Calculated properties

HfTi2N (1 0 0) surface (No. 65), thickness t = 9.1 Å
functional: PBEsol
γ_surf: 2.1 J m⁻²

Ti2MoGa2 (P4/mbm), (100) surface, 13.5 Å film
functional: vdW-DF-cx
remark: doubtful: it includes the strain energy of another functional's geometry
γ_surf: 2.5 J m⁻²

Mg3La3Pt2Pd (10-10) surface (No. 189), thickness t = 19.8 Å
functional: WC
remark: doubtful: it includes the strain energy of another functional's geometry
γ_surf: 1.1 J m⁻²

Sr3As2 (Immm), (010) surface, 6.0 Å film
functional: PBEsol
γ_surf: 0.4 J m⁻²